Computed values

| compound | space group | method | root mean square Fermi velocity [10⁵ m/s] | a-axis plasma frequency [eV] | ω<sub>p</sub>,b [eV] | plasma frequency along the c axis [eV] |
|---|---|---|---|---|---|---|
| rutile TaO<sub>2</sub> | P4<sub>2</sub>/mnm, No. 136 | r2SCAN meta-GGA | 5.48 | 2.98 | 2.98 | 7.58 |